Simulation summary

With rev-vdW-DF2, we obtain for Sc4AsP2Te (Cmmm) an electronic density of states near the Fermi level (within about 0.2 eV) of 0.269 states/eV per atom.
With r²SCAN, we obtain for CuNiRuTa (Pmmm) (-0.8% biaxial strain parallel to (001)) an electronic density of states near the Fermi level (within about 0.2 eV) of 0.198 states/eV per atom, an average Fermi velocity of 4.067 10⁵ m/s, a ΔE vs. the undeformed cell of 2.278 meV per atom and an average in-plane stress (tensile positive) of -3.549 GPa.
Calculations on MoNbS6V (Cm) (+1% biaxial strain parallel to (001)) with rVV10 yield an electronic density of states near the Fermi level (within about 0.2 eV) of 0.489 states/eV per atom, a ΔE vs. the undeformed cell of 2.772 meV per atom and an average in-plane stress (tensile positive) of 2.130 GPa.
Calculations on AlMn (Pm-3m) (-1% biaxial strain parallel to (111)) with PBEsol yield an electronic density of states near the Fermi level (within about 0.2 eV) of 1.055 states/eV per atom, an average Fermi velocity of 2.622 10⁵ m/s, a spin polarisation of the electronic states near the Fermi level of -83.71 %, a maximum site-projected spin moment of 1.825 μ_B and an average in-plane stress (tensile positive) of -3.683 GPa. As measured, unstrained AlMn (τ, P4/mmm) has an ordered moment of 1.94 μB (for Mn).
With vdW-DF3-opt1, we obtain for CaSiZn (P6_3/mmc) an electronic density of states near the Fermi level (within about 0.2 eV) of 0.249 states/eV per atom.
Calculations on AuPd2 (I4/mmm) with r2SCAN+SOC yield an electronic density of states near the Fermi level (within about 0.2 eV) of 1.227 states/eV per atom.
With LDA, we obtain for Cu5Ga (Cmmm) (+2% biaxial strain parallel to (001)) an electronic density of states near the Fermi level (within about 0.2 eV) of 0.321 states/eV per atom.
With LDA, we obtain for AuPdSn (P4/nmm) an electronic density of states near the Fermi level (within about 0.2 eV) of 0.470 states/eV per atom.
Calculations on Al2CuPt (Pmmm) with r²SCAN yield an electronic density of states near the Fermi level (within about 0.2 eV) of 0.253 states/eV per atom, an average Fermi velocity of 8.717 10⁵ m/s, a Drude plasma energy ħω_p averaged over directions of 6.567 eV and a direction-averaged ρλ of 10.93 10⁻¹⁶ Ω m².
With rSCAN, we obtain for A15 Cr3Si (-1.2% biaxial strain parallel to (110)) an electronic density of states near the Fermi level (within about 0.2 eV) of 0.648 states/eV per atom.
Calculations on AuGeIn2Sr (I4mm) (+1% [110] uniaxial strain, lateral dimensions fixed) with HSE03 yield an electronic density of states near the Fermi level (within about 0.2 eV) of 0.236 states/eV per atom, a ΔE vs. the undeformed cell of 0.694 meV per atom and a tension-positive uniaxial stress of 0.891 GPa.
Calculations on Ti2Cr (Cmcm) (-0.5% biaxial strain in the (001) plane) with r²SCAN yield an electronic density of states near the Fermi level (within about 0.2 eV) of 1.272 states/eV per atom, a ΔE vs. the undeformed cell of 0.378 meV per atom and an average in-plane stress (tensile positive) of -1.087 GPa.